DFT results

We ran MS-PBEl on neutral antisite Se on the Ag sublattice (Se_{Ag}) (site 1 of 2) in MgAg2TeSe4 [Imma] (32 atoms/cell) (remark: doubtful) and found that its density of states within about 0.4 eV of the Fermi energy is 0.264 states/eV per atom.
When a neutral Ga monovacancy (V_{Ga}) (12-fold site) in ScZnGa5 [P4/mmm] (28 atoms/cell) is calculated with r²SCAN, the density of states within about 0.4 eV of the Fermi energy is 0.332 states/eV per atom.
When neutral antisite Sc on the Y sublattice (Sc_{Y}) in YScAgIn [F-43m] (32 atoms/cell) is calculated with r²SCAN+SOC, the density of states within about 0.4 eV of the Fermi energy is 0.734 states/eV per atom.
We ran GGA-PBEsol on Ta4IrC2 [Cmcm] and found that its density of states within about 0.4 eV of the Fermi energy is 0.486 states/eV per atom.
When Zr5MnSb2 [I4/mcm] is calculated with MS-PBEl, the density of states within about 0.4 eV of the Fermi energy is 0.881 states/eV per atom, the spin polarization P close to the Fermi level is 17.88 % and the largest local magnetic moment (spin contribution) is 2.297 μB.
We ran r²SCAN on γ2-Cr5Al8 (remark: doubtful) and found that its density of states within about 0.4 eV of the Fermi energy is 0.507 states/eV per atom, its spin polarization P close to the Fermi level is -24.26 % and its largest local magnetic moment (spin contribution) is 2.225 μB.
We ran SOGGA on a neutral Nb-on-Co antisite (site 6 of 6) in Nb3MoCo8 [Cm] (36-atom cell) and found that its density of states within about 0.4 eV of the Fermi energy is 1.412 states/eV per atom.
We ran DFT-LDA on WRuO4 [Cmmm] and found that its density of states within about 0.4 eV of the Fermi energy is 0.501 states/eV per atom.
We ran WC on an Ir dopant on a Pt site (Ir_{Pt}) in Ca2RhPt3 [R-3m] (1 of 12 replaced) and found that its density of states within about 0.4 eV of the Fermi energy is 0.500 states/eV per atom.
When a Ge dopant on an Al site (Ge_{Al}) in Ru2FeAl [P4/mmm] (1 of 8 replaced) is calculated with BEEF-vdW, the density of states within about 0.4 eV of the Fermi energy is 0.710 states/eV per atom, the spin polarization P close to the Fermi level is 1.37 %, the total spin moment per cell is 22.88 μB and the largest local magnetic moment (spin contribution) is 2.520 μB.
When Fe5Al8 [I-43m] is calculated with GGA-PBEsol, the density of states within about 0.4 eV of the Fermi energy is 0.545 states/eV per atom, the spin polarization P close to the Fermi level is -50.49 % and the largest local magnetic moment (spin contribution) is 1.797 μB.
When a neutral Mo monovacancy (V_{Mo}) (next to 8 Mo) in NbMo3 [P4/mmm] (32 atoms/cell) is calculated with GGA-PBEsol, the density of states within about 0.4 eV of the Fermi energy is 0.688 states/eV per atom.
We ran rVV10 on Pt5S3Se6Te [P3m1] and found that its density of states within about 0.4 eV of the Fermi energy is 0.300 states/eV per atom.
When neutral interstitial Au (Au_{i}) in AuCu5Sn5Bi [P1] (24 atoms/cell) is calculated with GGA-PBEsol, the density of states within about 0.4 eV of the Fermi energy is 0.344 states/eV per atom.
When MgY2In9 [P4/mmm] is calculated with HSE, the density of states within about 0.4 eV of the Fermi energy is 0.391 states/eV per atom.
We ran r²SCAN on neutral interstitial La (La_{i}) in La2Pt3Zn2 [P21/m] (28 atoms/cell) and found that its density of states within about 0.4 eV of the Fermi energy is 0.504 states/eV per atom.